Computed values

Within r2SCAN+rVV10 on rescaled rev-vdW-DF2 geometries, the Al-terminated NiAl(100) slab with C substituted at one Al site 2.9 Å below the surface (remark: the same calculation in rev-vdW-DF2 missed its lab check on pure metals; metastable, as a structure with a displaced host atom lies lower; reference state: a host atom moved far off its site; reference state: metastable, as a structure with a displaced host atom lies lower) is found to have a seg. energy (ref. like site at depth 5.7 Å, negative favors this site) of -0.32 eV.
Sb in place of one Ti atom 1.0 Å below the Si-terminated C49-TiSi2(021) surface (axes a < c < b, Sb relaxes off the site) was studied in rev-vdW-DF2 (remark: this method missed its lab check on pure metals; the real surface would probably be partly covered by its own adatoms; metastable, as the impurity lies lower away from the site; reference state: metastable, as a structure with a displaced host atom lies over 1 eV lower), where its seg. energy (ref. like site at depth 4.5 Å, negative favors this site) equals -3.22 eV.
Mo in place of one Co atom in the top plane of the Co/Si-terminated CoSi2(110) surface was studied in BEEF-vdW on rescaled rev-vdW-DF2 geometries (remark: the same calculation in rev-vdW-DF2 missed its lab check on pure metals; reference state: metastable, as the impurity lies lower away from the site), where its seg. energy (ref. like site at depth 3.8 Å, negative favors this site) equals -0.72 eV.
Within PBEsol on r2SCAN geometries, Pd substituting for Hf at the cation-centred (111) coherent twin boundary in cubic HfN (Fm-3m, No. 225) (remark: not checked against measurements; the reference site may not be converged; a lower structure may be missing) is found to have a segregation energy at the site closest to the fault plane (negative = bound) of 0.162 eV and a segregation energy E_seg on the site near the fault with the lowest r2SCAN energy, which this method does not place lowest, negative when bound of 0.190 eV.
Within PBEsol on r2SCAN geometries, Li interstitial at the (111) ISF in cubic ZnSe (F-43m, No. 216) (net charge +1 e) (remark: not checked against measurements) is found to have a minimum segregation energy over sites in the planar fault, for the side of the polar fault on which the defect has the lower energy, negative if bound to the fault of -0.040 eV and a segregation energy (on the site near the fault that is lowest in r2SCAN, but not in this method, negative if bound, from the side of the polar fault on which the guest's energy is lower) of 0.005 eV.
Within RPBE on r2SCAN geometries, Ru-site Nb at the (110) generalized stacking fault, at the energy maximum along the [001] slip path, in cubic RuAl (Pm-3m, No. 221) (remark: not checked against measurements; the straight path's top, though a path that relaxes sideways is lower) is found to have a segregation energy at the site closest to the fault plane (negative = bound) of -0.189 eV and a segregation energy E_seg on the site near the fault with the lowest r2SCAN energy, which this method does not place lowest, negative when bound of -0.098 eV.
Interstitial Co at the intrinsic stacking fault on (111) in Ge (Fd-3m) (charge +1) was studied in PBEsol on r2SCAN geometries (remark: not checked against measurements), where its segregation energy at the lowest-energy site in the fault (negative = bound) equals -0.312 eV.
Within r2SCAN (VASP), interstitial H at the (4,1) stacking fault on the (0001) plane of hexagonal SiC (P63mc, No. 186) (polytype 4H, Zhdanov numbers along the outward normal of the Si face, net charge +1) (remark: not checked against measurements; uncertain by about 0.005 eV from the potential step across the fault) is found to have a segregation energy at the lowest site near the fault centre, negative if bound, from the lower-energy side of the polar fault of 0.003 eV.
Within HSE06 on r2SCAN geometries (VASP), Li interstitial at the (111) ISF in cubic C (Fd-3m, No. 227) (net charge +1 e) (remark: not checked against measurements) is found to have a segregation energy at the lowest-energy site in the fault (negative = bound) of -0.989 eV.
Ni substituting for Zr at the cation-centred (111) coherent twin boundary in cubic ZrN (Fm-3m, No. 225) was studied in PBEsol on r2SCAN geometries (remark: not checked against measurements; the reference site may not be converged; a lower structure may be missing), where its segregation energy at the site closest to the fault plane (negative = bound) equals 0.294 eV and its segregation energy at the lowest-energy site near the fault (negative = bound) equals 0.125 eV.
Within r2SCAN, Cr on Ti's site at the top of the slip by 1/3[-12-10] on (10-10) in Ti (P63/mmc) (remark: not checked against measurements; this method probably overstates the magnetism) is found to have a segregation energy at the site closest to the fault plane (negative = bound) of -0.274 eV.
S substituting for Pt at an intrinsic stacking fault (ISF) on (111) in cubic Pt (Fm-3m, No. 225) was studied in PBEsol on r2SCAN geometries (remark: not checked against measurements; a lower structure may be missing), where its segregation energy at the site closest to the fault plane (negative = bound) equals -0.193 eV.